| compound | space group | case | theory | result |
|---|---|---|---|---|
| rhombohedral Al₅Mn₂ | R3̄m | neutral Al vacancy (14-fold site), 28-atom host supercell | HSE06 | density of states within about 0.4 eV of the Fermi energy 0.388 states/eV per atom |
| monoclinic CrTi₈WC₁₀ | C2/m | neutral antisite W on the Ti sublattice (site 2 of 4), 40-atom host supercell | r²SCAN | density of states within about 0.4 eV of the Fermi energy 0.248 states/eV per atom; spin polarisation near the Fermi level 2.89 %; net spin magnetisation per cell 4.615 μB; highest spin moment of any atom 2.151 μB |
| D022 Al₃Nb | - | - | LDA | density of states within about 0.4 eV of the Fermi energy 0.174 states/eV per atom |
| hexagonal Sc₆Sb₂P | P6̄2m | In dopant on a Sb site, 25% In substitution | OFR2 | density of states within about 0.4 eV of the Fermi energy 1.143 states/eV per atom |
| rhombohedral Al₂Cu₂Co | R3m | In dopant on an Al site (next to 9 Al and 3 Co), 1 out of 14 | N12 | density of states within about 0.4 eV of the Fermi energy 0.653 states/eV per atom; spin polarisation near the Fermi level -33.02 %; net spin magnetisation per cell 6.212 μB; highest spin moment of any atom 1.071 μB |
| Sc2NO | R-3m | - | AM05 | density of states within about 0.4 eV of the Fermi energy 0.257 states/eV per atom |
| orthorhombic IrRuO₄ | Cmmm | Cl dopant on an O site (next to 2 Ir and 1 Ru), 1 out of 16 | mBEEF | density of states within about 0.4 eV of the Fermi energy 0.483 states/eV per atom |
| trigonal PtNi₆Ge₄ | P3m1 | Sb dopant on a Ge site (site 1 of 4), 1 out of 12 | HSE06 | density of states within about 0.4 eV of the Fermi energy 0.296 states/eV per atom |
| orthorhombic Cu₄AgNi₃ | Pmm2 | - | PBEsol | density of states within about 0.4 eV of the Fermi energy 1.015 states/eV per atom; spin polarisation near the Fermi level -5.61 %; highest spin moment of any atom 0.081 μB |
| PdPtSb2 | P-3m1 | Si substituting for Sb, 1 in 18 | r²SCAN | density of states within about 0.4 eV of the Fermi energy 0.432 states/eV per atom |
| rhombohedral Sc₄SeS₂ | R3̄m | neutral S vacancy, 28-atom host supercell | r²SCAN | density of states within about 0.4 eV of the Fermi energy 0.647 states/eV per atom |
| Ba3FeNb2O9 | P-3m1 | - | HSE06 | density of states within about 0.4 eV of the Fermi energy 0.002 states/eV per atom; highest spin moment of any atom 3.630 μB |